* As2 Ni2 Y1 (space group I4/mmm): r2SCAN meta-GGA elastic stiffness C11 214 GPa, elastic stiffness C12 67.8 GPa, elastic stiffness C13 97.9 GPa, elastic stiffness C33 179 GPa, elastic stiffness C44 64.3 GPa, elastic stiffness C66 35.5 GPa
* C1 Fe1 In1 Ni2 (space group P4/mmm): r2SCAN meta-GGA cell volume per atom 11.6 Å³ per atom
* Ba2 Mn1 O3 (space group C2/c): r²SCAN+U VB1–VB2 splitting in the spin channel of the VBM 0.00 eV
* F6 Ga1 Ge1 Tl1 (space group C2): r2SCAN meta-GGA per-atom electron population of the occupied Ga(4p) states 0.6, occupied Ga 4p band center relative to the valence band maximum -4.42 eV, per-atom electron population of the occupied Ge(4s) states 1.7, occupied Ge 4s band center relative to the valence band maximum -3.67 eV, per-atom electron population of the occupied Ge(4p) states 0.9, occupied Ge 4p band center relative to the valence band maximum -3.37 eV